Computed values

Compound	Symmetry	System	Functional	Remark	Result
TiPd3In2	P-3m1, No. 164	-	DFT (r2SCAN)	-	V/N 16.8 Å³/atom
Cs2SiSb2	Ibam, No. 72	-	DFT (r2SCAN)	-	density 4.09 g/cm^3; E_compound − E_competing phases 33 meV per atom; cohesive energy 2.69 eV per atom
CsTa(PO4)2	P-3, No. 147	-	r²SCAN+rVV10	-	magnetization M 0.00 μB/atom
BaNdO(BO3)	P-62m, No. 189	-	hybrid DFT (HSE06)	4f levels left out	calculated band gap E_g 4.90 eV
TmAlB4	Pbam	-	DFT (r2SCAN)	-	V/N 9.9 Å³/atom
MgNb2O4	Pmma	temperature: 300	Boltzmann equation in PET-MAD, on a structure that the potential relaxed and DFT didn't	-	proportion of lattice thermal conductivity due to interband phonon tunnelling at room temperature (Boltzmann transport, machine-learned interatomic potential) 1 %; 4-phonon scattering normalised by total scattering for heat-transporting modes at room temperature (phonon Boltzmann equation, MLFF) 3 %; phonon mean free path at 50% cumulative lattice thermal conductivity at room temperature (BTE, machine-learning potential) 38.0 nm
HfTiZn2Al4	P4/mmm, No. 123	-	DFT (r2SCAN)	-	enthalpy of formation -0.42 eV per atom
KLiAl2Sb2	P-6m2	-	r²SCAN+rVV10	-	average electron effective mass 0.44 m_e
Cs2Sn2O3	I4/mmm, No. 139	non-spin-polarized	r²SCAN+rVV10	-	enthalpy of formation -1.61 eV per atom
Ta2N3	R-3c, No. 167	-	DFT (r2SCAN)	-	magnetization M 0.00 μB/atom
CsBr2Cl	Pnma, No. 62	-	r²SCAN+rVV10	-	magnetization M 0.00 μB/atom
TaZn2	Fd-3m, No. 227	-	DFT (r2SCAN)	-	enthalpy of formation -0.16 eV per atom